C1 Si1 (#194) was studied in PBEsol, where its electronic DOS in a window of about ±0.2 eV centered on the Fermi energy equals 0.115 states/eV per atom.
Within PBE, C1 Sn1 (#186) is found to have an average electron effective mass of 0.07 mₑ.
Cr3 O12 W1 (#6) was studied in rev-vdW-DF2, where its average electron effective mass equals 1.75 mₑ.
Within PET-OMat-S (machine-learned potential), Cu2 Ga1 Mn1 Se4 (#82) ((001) plane strained biaxially by -1.6%) is found to have a V/N of 22 Å³ per atom.